{"formula": "monoclinic hafnium(IV) oxide", "case": "titanium–magnesium defect pair (Ti(Hf)–Mg(Hf)), μ_tot(q = -1) = 1 μB, μ_tot(q = -2) = 0 μB", "xc": "HISS + one-dimensional multiphonon theory with HSE06 coupling", "remark": "one charge is never the lowest (negative U); the carrier changes its orbital on the way; the host also self-traps holes; from an extrapolated curve; near or past the s-wave limit, so it only shows fast capture; such values missed their lab check badly, and real capture can be far faster", "direct nonradiative multiphonon hole capture cross section at room temperature, initial charge state -2 [cm²]": 2.8e-12}
{"formula": "hafnium zirconate", "sg": "Pc", "case": "substitutional titanium impurity at the hafnium site (Ti(Hf)), μ_tot(q = 0) = 0 μB, μ_tot(q = -1) = 1 μB", "xc": "r2SCAN + one-dimensional multiphonon theory with HSE06 coupling", "remark": "from an extrapolated curve; such values missed their lab check badly, and real capture can be far faster", "direct multiphonon electron capture cross-section at room temperature, charge state 0 [cm²]": 2.3e-15}
{"formula": "4H-SiC", "sg": "P63mc", "case": "S on C's site next to interstitial C, on the hexagonal site of C, net spin 0 μB at charge 0 and 1 μB at charge -1", "xc": "HISS + one-dimensional multiphonon theory with HSE06 coupling", "remark": "it has rearranged away from the named sites; such values missed their lab check badly, and real capture can be far faster", "direct multiphonon electron capture cross-section at room temperature, charge state 0 [cm²]": 8.5e-15}
{"formula": "anatase TiO2", "sg": "I41/amd", "case": "Co on Ti's site, net spin 4 μB at charge -1 and 3 μB at charge -2", "xc": "HSE06 + one-dimensional multiphonon theory", "remark": "such values missed their lab check badly, and real capture can be far faster", "direct multiphonon electron capture cross-section at room temperature, charge state -1 [cm²]": 1.1e-16, "direct multiphonon electron capture cross-section at 150 K, charge state -1 [cm²]": 7.9e-17, "direct multiphonon electron capture cross-section at 450 K, charge state -1 [cm²]": 1.4e-16, "direct multiphonon electron capture coefficient at room temperature for the defect in charge state -1 [cm³/s]": 1.4e-09, "activation energy of the electron capture cross-section near 300 K, charge state -1 [eV]": 0.01}